According to r²SCAN+rVV10, ordered Mg0.25Cd0.75Se (I-42m) has an aa component of the lattice thermal conductivity tensor at 300 K (BTE with r2SCAN force constants) of 4.49 W m-1 K-1, a lattice contribution to the thermal conductivity along b at 300 K (Boltzmann transport, r2SCAN meta-GGA) of 4.49 W m-1 K-1, a r2SCAN BTE lattice thermal conductivity along c at 300 K of 4.28 W m-1 K-1, a Λ at κ_cum/κL = 0.5 (r2SCAN phonon BTE, 300 K) of 133.6 nm, a directionally averaged lattice thermal conductivity κl at 300 K for a monoisotopic composition (Peierls–Boltzmann equation, r2SCAN) of 4.48 W m-1 K-1 and a relative weight of four-phonon processes in the scattering of heat-conducting phonons at 300 K (r2SCAN Boltzmann transport) of 24.0 %.
At the HSE06 with spin-orbit coupling, on the junction's k-mesh level, Ca2PbGeN4 (Pmn21) shows a calculated SOC-included band gap of the junction's host crystal of 1.37 eV.
According to r²SCAN+rVV10, wurtzite-stannite Cu2ZnGeS4 has a theoretical density of 4.46 g/cc, an energy above the convex hull of competing phases of 6 meV atom⁻¹ and a cohesive energy per atom of 3.85 eV per atom. As measured, it has a density of 4.34 g/cm³ (orthorhombic, experimental density).
According to DFT-r2SCAN, MgBeSi2P4 (I-4) has a total magnetic moment per atom of 0.00 μB per atom.
At the DFT-r2SCAN level, Y3Se2S2 (C2/m) shows a theoretical density of 4.44 g/cc, an energy above the convex hull of competing phases of 10 meV atom⁻¹ and an electronic density of states at the Fermi level N(EF) of 0.30 per eV per atom.
At the DFT-r2SCAN level, HgBeSe2 (I-42d) shows a theoretical density of 6.82 g/cc, an energy above the convex hull of competing phases of 30 meV atom⁻¹ and a cohesive energy per atom of 2.90 eV per atom.
According to a model fitted to full electron-phonon transport (PBEsol, on bands fitted to HSE06's, with spin-orbit coupling), Ag2WS4 (I-42m) has a highest direction-averaged electron power factor (PF), modelled by a fit to full matrix elements of 8.7 μW/(cm K²).
At the DFT-r2SCAN level, Ca3Cu2Ge3 (Cmcm) shows a modulus of rigidity of 44 GPa and a Young's modulus of elasticity of 108 GPa.
At the Boltzmann equation in r²SCAN+rVV10 level, CuInSnS4 (Imma) shows an off-diagonal fraction κOD/κL at 300 K (BTE, r2SCAN) of 4.27 %, a lattice thermal conductivity anisotropy ratio κ_max/κ_min at 300 K (BTE, r2SCAN) of 1.27, a κ_lat along the lowest-conductivity axis (T = 300 K, BTE, r²SCAN) of 4.28 W m-1 K-1, an average frequency-normalised phonon broadening at 300 K from r2SCAN including dispersion interactions of 2.3 % and a directionally averaged lattice thermal conductivity κL at 300 K from the r2SCAN phonon BTE of 4.96 W m-1 K-1.
According to Boltzmann equation in r²SCAN+U, with Ni's mass set to 183.8, inverse spinel NiFe2O4 (Imma) (temperature: 300, mass of: Ni, mass: 183.8) has an average phonon linewidth-to-frequency ratio at 300 K from the r2SCAN+U Boltzmann transport equation with the mass of one element modified of 1.36 %, a fraction of κL due to wave-like tunneling at 300 K from the r2SCAN+U Boltzmann transport equation with one element's atomic mass altered of 1.66 %, a four-phonon scattering fraction for heat-carrying phonons at 300 K (BTE, r2SCAN+U, one element's mass changed) of 3.6 % and a phonon mean free path at 50% cumulative lattice thermal conductivity at 300 K (BTE, r2SCAN+U, one element's mass changed) of 253.2 nm.
According to r²SCAN+U, brannerite-type MnV2O6 (remark: the magnetic order is undecided) has a total magnetic moment per atom of 0.56 μB per atom.
According to DFT-r2SCAN, Mg2SnGeN4 (Pmn21) has a calculated electronic band gap of 1.95 eV.
According to HSEsol, CsMg4P3 (P4/mmm) has a calculated direct band gap of 2.02 eV, a calculated electronic band gap Eg with SOC included of 1.95 eV, a theoretical density of 2.73 g/cc and an energy above the convex hull of competing phases of 2 meV atom⁻¹.
At the DFT-r2SCAN level, a (203)-oriented SmSbS surface (P4/nmm) shows a specific surface energy of 0.59 J m⁻².
According to DD-RSH-CAM with spin-orbit coupling, Sc2TeO6 (P212121) has a calculated electronic band gap of 6.76 eV.
According to DFT-r2SCAN, YGa3 (P63/mmc) has a B0 of 78 GPa.
At the DFT-r2SCAN level, Co7Ir (Fm-3m) shows a cell volume per atom of 11.5 A^3/atom.
According to r²SCAN+U, MgCoZr(PO4)3 (R3c) has a B0 of 114 GPa.
According to DFT-HSE06, ZrTe4 (P4/mcc) (temperature: 600) (remark: without scattering by electrons; metallic, and in good metals electrons carry most of the heat; the lattice part leaves out scattering by electrons, so may be too high) has a highest principal lattice thermal conductivity at 600 K from the Peierls–Boltzmann equation with the HSE06 hybrid functional of 3.07 W m-1 K-1, an average lattice thermal conductivity without isotope scattering at 600 K from the Boltzmann transport equation using HSE06 of 2.27 W m-1 K-1, a lattice contribution to the a-axis thermal conductivity at 600 K (HSE06 + BTE) of 1.84 W m-1 K-1, a BTE-calculated LTC along the b axis at 600 K using HSE06 of 1.84 W m-1 K-1 and a lattice thermal conductivity along the c axis at 600 K (BTE, HSE06) of 3.07 W m-1 K-1.
According to Boltzmann equation in r²SCAN+rVV10, CaGd2Te4 (P2/m) has an off-diagonal fraction κOD/κL at 300 K (BTE, r2SCAN) of 2.00 % and a ⟨Γ/ω⟩ (phonon BTE, r2SCAN, 300 K) of 1.20 %.
According to DFT-r2SCAN, ordered CdSe0.2S0.8 (Cmc21) (temperature: 300) has a lattice thermal conductivity along the most conductive direction at 300 K (BTE, r2SCAN) of 7.95 W m-1 K-1, a directionally averaged lattice thermal conductivity κl at 300 K for a monoisotopic composition (Peierls–Boltzmann equation, r2SCAN) of 6.92 W m-1 K-1, a relative weight of four-phonon processes in the scattering of heat-conducting phonons at 300 K (r2SCAN Boltzmann transport) of 29.0 %, a Λ at κ_cum/κL = 0.5 (r2SCAN phonon BTE, 300 K) of 216.2 nm, an aa component of the lattice thermal conductivity tensor at 300 K (BTE with r2SCAN force constants) of 6.13 W m-1 K-1 and a lattice contribution to the thermal conductivity along b at 300 K (Boltzmann transport, r2SCAN meta-GGA) of 6.29 W m-1 K-1.
At the phonons alone in PBEsol, with the spins held in order, at 300 K level, MnPd3Ge2 (Pnma) shows a phonon-limited electron MFP at 300 K of 10.3 nm and a phonon-limited electrical resistivity at 300 K of 36.33 micro-ohm cm.
According to phonons alone in r²SCAN, at 300 K, HfZrC (Imma) has an electronic mean free path ℓ at T = 300 K calculated with r²SCAN of 11.0 nm.
According to r²SCAN+rVV10, ordered ZnSe0.8S0.2 (R3m) has a highest AO figure of merit for longitudinal acoustic waves of 4.81 10⁻¹⁵ s³/kg, a Brillouin figure (n⁷p²/ρv)_max of 30.4 10⁻⁹ m² s/kg, an orientation-averaged dn/dp of -2.00 10⁻³ per GPa and a maximum stress-optic constant C of 21.3 per TPa.
According to r²SCAN+rVV10, a (100)-oriented BaP4Te2 surface (Pnma) has a specific surface energy of 0.42 J m⁻².
According to Boltzmann equation in r²SCAN+U, CrVMoO7 (P-1) has a proportion of κ_lat due to intermode phonon tunnelling at 300 K (Boltzmann transport, r²SCAN+U) of 18.00 % and a mean phonon Γ/ω at 300 K (r2SCAN+U BTE) of 2.90 %.
According to DFT-PBEsol, a (100)-oriented Ti2Pd2Au surface (Cmcm) has a specific surface energy of 2.21 J m⁻².
According to a fit to the RPA's screening (on r²SCAN's bands), LaBO3 (Pnma) has a screening parameter of 1.44 Å⁻¹.
At the DFT-r2SCAN level, NaInO2 (R-3m) shows a B0 of 105 GPa.
According to r²SCAN+U, Li5Ni2O2F5 (I4/mmm) has a cell volume per atom of 8.5 A^3/atom.
According to DFT-r2SCAN, the (112) surface of NaAgGa6 (P4/mmm) has a specific surface energy of 0.74 J m⁻².
At the HSE06, without spin-orbit coupling level, SmScO3 (Pnma) (remark: 4f levels left out) shows a calculated bandgap of the photodiode absorber of 6.23 eV.